Calculations on orthorhombic Cs4KH3F2 (Immm) with r2SCAN+rVV10 shifted to the HSE06 gap yield a zero-frequency electronic refractive index of 1.65, an ε_∞ of 2.71, a n(589 nm) of 1.68, a static electronic birefringence of 0.007, a birefringence at a wavelength of 589 nm of 0.007 and an Abbe value of 23. With r2SCAN shifted to the HSE06 gap, we obtain for triclinic Fr4CuSi2O7 (P-1) a zero-frequency electronic refractive index of 1.67, an ε_∞ of 2.80, a n(589 nm) of 1.69, a static electronic birefringence of 0.063, a birefringence at a wavelength of 589 nm of 0.074 and an Abbe value of 48. Calculations on monoclinic TiO(SeO4) (C2/c) with r2SCAN shifted to the HSE06 gap yield a zero-frequency electronic refractive index of 1.97, an ε_∞ of 3.89, a n(589 nm) of 2.03, a static electronic birefringence of 0.187, a birefringence at a wavelength of 589 nm of 0.219 and an Abbe value of 23. With r2SCAN+U shifted to the HSE06 gap, we obtain for Y2MgCrO6 (P-1) a zero-frequency electronic refractive index of 2.11, an ε_∞ of 4.47, a n(589 nm) of 2.20, a static electronic birefringence of 0.155, a birefringence at a wavelength of 589 nm of 0.229 and an optical absorption edge at 1 μm⁻¹ (direct transitions only) of 2.67 eV. Calculations on hexagonal Yb4OCl6 (P6_3mc) with r2SCAN shifted to the HSE06 gap yield a zero-frequency electronic refractive index of 1.94, an ε_∞ of 3.76, a n(589 nm) of 2.00, a static electronic birefringence of 0.029, a birefringence at a wavelength of 589 nm of 0.036 and an Abbe value of 18. Calculations on BaCaAsCl (R3m) with r2SCAN+rVV10 shifted to the HSE06 gap yield a zero-frequency electronic refractive index of 2.36, an ε_∞ of 5.57, a n(589 nm) of 2.86, a static electronic birefringence of 0.030, a birefringence at a wavelength of 589 nm of 0.301 and an optical absorption edge at 1 μm⁻¹ (direct transitions only) of 2.08 eV. With r2SCAN shifted to the HSE06 gap, we obtain for monoclinic BiGaSnO5 (C2/c) a zero-frequency electronic refractive index of 2.13, an ε_∞ of 4.52, a n(589 nm) of 2.20, a static electronic birefringence of 0.075, a birefringence at a wavelength of 589 nm of 0.071 and an Abbe value of 20. With r2SCAN+rVV10 shifted to the HSE06 gap, we obtain for Cs3Rb2KI6 (C2/m) a zero-frequency electronic refractive index of 1.70, an ε_∞ of 2.90, a n(589 nm) of 1.74, a static electronic birefringence of 0.003, a birefringence at a wavelength of 589 nm of 0.004 and an Abbe value of 27.